With B3PW91, we obtain for C2H12Al2N2 (space group P2_1/c) a calculated lowest direct band-gap energy E_dir of 6.215 eV.